Cs3Ag(PO4)2 in #12 / r²SCAN shifted to the HSE06 gap / calculated excess of the optical onset over the energy gap 0.06 eV / direct-transition absorption onset at α = 10 × 10⁴ cm⁻¹ 1.95 eV / direct contribution to the absorption coefficient at 589 nm 13 per μm / ideal solar cell efficiency for a 0.5 μm thick absorber with direct absorption only 22.3 %
Na2CoPdO4 in #10 / r²SCAN+U shifted to the HSE06 gap / calculated excess of the optical onset over the energy gap 0.86 eV / direct-transition absorption onset at α = 10 × 10⁴ cm⁻¹ 2.58 eV / direct contribution to the absorption coefficient at 589 nm 0.00 per μm / ideal solar cell efficiency for a 0.5 μm thick absorber with direct absorption only 7.9 %
CsBiSnTe3 in #11 / r²SCAN shifted to the HSE06 gap with spin–orbit coupling / calculated excess of the optical onset over the energy gap 0.15 eV / direct-transition absorption onset at α = 10 × 10⁴ cm⁻¹ 1.38 eV / direct contribution to the absorption coefficient at 589 nm 28 per μm / ideal solar cell efficiency for a 0.5 μm thick absorber with direct absorption only 19.7 %
Ba2SrU3N8 in #160 / r²SCAN shifted to the HSE06 gap / calculated excess of the optical onset over the energy gap 0.24 eV / direct-transition absorption onset at α = 10 × 10⁴ cm⁻¹ 3.08 eV / direct contribution to the absorption coefficient at 589 nm 0.00 per μm / ideal solar cell efficiency for a 0.5 μm thick absorber with direct absorption only 9.8 %
Sr2CaAs2 in #72 / r²SCAN+rVV10 shifted to the HSE06 gap / calculated excess of the optical onset over the energy gap 0.30 eV / direct-transition absorption onset at α = 10 × 10⁴ cm⁻¹ 2.46 eV / direct contribution to the absorption coefficient at 589 nm 3.6 per μm / ideal solar cell efficiency for a 0.5 μm thick absorber with direct absorption only 19.3 %
Cs3As2Br6Cl3 in #164 / r²SCAN+rVV10 shifted to the HSE06 gap / calculated excess of the optical onset over the energy gap 0.05 eV / direct-transition absorption onset at α = 10 × 10⁴ cm⁻¹ 3.13 eV / direct contribution to the absorption coefficient at 589 nm 0.00 per μm / ideal solar cell efficiency for a 0.5 μm thick absorber with direct absorption only 7.4 %
CuCd2GaTe4 in #121 / r²SCAN+rVV10 shifted to the HSE06 gap / calculated excess of the optical onset over the energy gap 0.03 eV / direct-transition absorption onset at α = 10 × 10⁴ cm⁻¹ 2.25 eV / direct contribution to the absorption coefficient at 589 nm 7.1 per μm / ideal solar cell efficiency for a 0.5 μm thick absorber with direct absorption only 31.8 %
Pr4SmN5 in #79 / r²SCAN shifted to the HSE06 gap (remark: 4f levels left out) / calculated excess of the optical onset over the energy gap 0.01 eV / direct-transition absorption onset at α = 10 × 10⁴ cm⁻¹ 1.32 eV / direct contribution to the absorption coefficient at 589 nm 26 per μm / ideal solar cell efficiency for a 0.5 μm thick absorber with direct absorption only 22.6 %